formula	symmetry	case	method	result
CaAg3Ga2	P6/mmm	-	DFT (r2SCAN)	energy of formation -0.23 eV/atom
Na2NiO2(1 3 0) slab	Cmc2_1	no spin	r2SCAN+rVV10	ionization energy 2.97 eV